- trigonal Mo2C (molybdenum hemicarbide) (space group P-31m): r2SCAN lattice parameter along the a axis 5.216 angstrom, unit-cell edge length c 4.753 angstrom
- monoclinic InPS2Se2 (space group C2): PBEsol lattice parameter along the a axis 8.155 angstrom, unit cell dimension b 9.164 angstrom, unit-cell edge length c 5.699 angstrom, mass per unit volume 3.976 g/cm^3, mean NN distance 2.186 angstrom, angle between the a and c axes of the conventional cell 133.8 deg